When cubic GeSe is calculated with rev-vdW-DF2, the lattice constant a is 5.639 Å, the ρ is 5.615 g cm⁻³, the mean NN distance is 2.820 Å and the smallest separation between any germanium atom and another atom is 2.820 Å. In the lab, it shows a = 5.73 Å (high-temperature cubic B1). In the lab, GeSe (orthorhombic, Pnma) shows a density of 5.6 g/cm³ (298 K).